TiNb2Se6 [C2/m, no. 12], freestanding sheet, 1 monolayer | rVV10 | formation energy per atom -0.77 eV per atom
In2AlNAs2 [P3m1] | PBEsol | formation energy per atom -0.05 eV per atom